Task: estimate the MACE-MPA-0 (machine-learned potential) result for Mg$_{4}$LaCd in P4/mmm.
Answer: lowest optical phonon at the zone centre (negative if imaginary) 58.72 cm⁻¹